monoclinic ordered Cu2PbSe0.5S0.5Te2 (Cm, monoclinic) was studied in LDA (remark: doubtful: it includes the strain energy of another functional's geometry), where its energy of formation equals -0.10 eV per atom.
Within SevenNet-l3i5 (machine-learned potential), tetragonal YGa2AlN4 (I-4, tetragonal) is found to have an energy of formation of -0.88 eV per atom.
CsCl-type LaIn (Pm-3m, cubic) was studied in r2SCAN, where its energy of formation equals -0.64 eV per atom.
Within r2SCAN, trigonal Cd7BeS6Se2 (P3m1, trigonal) is found to have an energy of formation of -0.78 eV per atom.
triclinic NaZnCdInS4 (P1, triclinic) (P1 ordered phase, 80% dissimilar pairs) was studied in r2SCAN, where its energy of formation equals -0.91 eV per atom.
Measurements on Ti3O5 (C2/m) find a formation enthalpy of -2459.4 kJ/mol (298 K). Within MS2, gamma-trititanium pentaoxide (C2/c, monoclinic) (remark: doubtful: it includes the strain energy of another functional's geometry) is found to have an energy of formation of -3.12 eV per atom.
orthorhombic Sr3Mn2O5 (Immm, orthorhombic) was studied in r2SCAN, where its energy of formation equals -2.62 eV per atom.
Within PET-OMat-S (machine-learned potential), trigonal Ti3VCr2N2 (P-3m1, trigonal) is found to have an energy of formation of -0.70 eV per atom.